DFT results

## orthorhombic ordered Mg0.5Zn0.5O in Pmc21, copper-for-zinc substitution (Cu_Zn), ordered alloy
r2SCAN with HSE06 band edges results
remark: such peaks were too low in GaN; this method missed its lab check on levels
E_em (radiative e⁻ capture, initial charge +1): 2.01 eV

## cubic ordered Mg0.25Zn0.75Se in P-43m, phosphorus-for-zinc substitution (P_Zn), ordered alloy
r2SCAN with HSE06 band edges results
remark: such peaks were too low in GaN
E_em (radiative h⁺ capture, initial charge 0): 0.69 eV

## 2H-MoSe2, lithium-for-molybdenum substitution (Li_Mo)
r2SCAN+rVV10 with HSE06 band edges results
remark: such peaks were too low in GaN
E_em (radiative h⁺ capture, initial charge -2): 0.85 eV

## ferroelectric LiNbO3 in R3c, cadmium-for-niobium substitution (Cd_Nb)
r2SCAN with HSE06 band edges + a polaron self-interaction correction results
remark: such peaks were too low in GaN
E_em (radiative e⁻ capture, initial charge -2): 2.26 eV